Computed values

DFT-r2SCAN gives RhCuGa2 (Cmme) a colour CIELAB (L*) of 78, a colour CIELAB (a*) of 1, a colour CIELAB (b*) of 0.00 and a colour CIELAB (C*) of 1.
DFT-r2SCAN predicts that PdAuBi (I4mm) has a colour CIELAB (L*) of 80, a colour CIELAB (a*) of -2, a colour CIELAB (b*) of -3 and a colour CIELAB (C*) of 4.
DFT-r2SCAN gives AuGaAl (F-43m) a colour CIELAB (L*) of 68, a colour CIELAB (a*) of 22, a colour CIELAB (b*) of -13 and a colour CIELAB (C*) of 25.
DFT-r2SCAN gives Sc3CuGa2 (P-3m1) a colour CIELAB (L*) of 76, a colour CIELAB (a*) of 1, a colour CIELAB (b*) of 2 and a colour CIELAB (C*) of 2.
DFT-r2SCAN predicts that Sc3RhGa3Sn2 (P-62m) has a colour CIELAB (L*) of 76, a colour CIELAB (a*) of 0.00, a colour CIELAB (b*) of -2 and a colour CIELAB (C*) of 2.
DFT-r2SCAN gives Y2Ni3Zn (P6_3/mmc) a colour CIELAB (L*) of 84, a colour CIELAB (a*) of 0.00, a colour CIELAB (b*) of 6 and a colour CIELAB (C*) of 6.
DFT-r2SCAN gives V6SiSb (Pm-3) a colour CIELAB (L*) of 82, a colour CIELAB (a*) of 2, a colour CIELAB (b*) of 1 and a colour CIELAB (C*) of 2.
DFT-r2SCAN gives La2PdZn4Ge3 (P-4m2) a colour CIELAB (L*) of 79, a colour CIELAB (a*) of -1, a colour CIELAB (b*) of 2 and a colour CIELAB (C*) of 2.
DFT-r2SCAN predicts that BaRh2Al5 (Immm) has a colour CIELAB (L*) of 78, a colour CIELAB (a*) of 2, a colour CIELAB (b*) of 12 and a colour CIELAB (C*) of 12.
DFT-r2SCAN gives VW3Mo4 (Pmmm) a colour CIELAB (L*) of 80, a colour CIELAB (a*) of 2, a colour CIELAB (b*) of 0.00 and a colour CIELAB (C*) of 2.
DFT-r2SCAN predicts that Rh2IrPt2 (Immm) has a colour CIELAB (L*) of 92, a colour CIELAB (a*) of 0.00, a colour CIELAB (b*) of 2 and a colour CIELAB (C*) of 2.
DFT-r2SCAN gives Zr7Co2Pd2 (Imm2) a colour CIELAB (L*) of 79, a colour CIELAB (a*) of 0.00, a colour CIELAB (b*) of 2 and a colour CIELAB (C*) of 2.
DFT-r2SCAN predicts that La2CuSi (Amm2) has a colour CIELAB (L*) of 78, a colour CIELAB (a*) of -2, a colour CIELAB (b*) of 4 and a colour CIELAB (C*) of 4.
DFT-r2SCAN gives Zn16Al13 (I-43m) a colour CIELAB (L*) of 95, a colour CIELAB (a*) of 0.00, a colour CIELAB (b*) of 0.00 and a colour CIELAB (C*) of 1.
DFT-r2SCAN predicts that TiZn6 (R-3m) has a colour CIELAB (L*) of 72, a colour CIELAB (a*) of 6, a colour CIELAB (b*) of -9 and a colour CIELAB (C*) of 11.
DFT-r2SCAN gives RhIrPt2 (R3m) a colour CIELAB (L*) of 91, a colour CIELAB (a*) of -1, a colour CIELAB (b*) of 2 and a colour CIELAB (C*) of 3.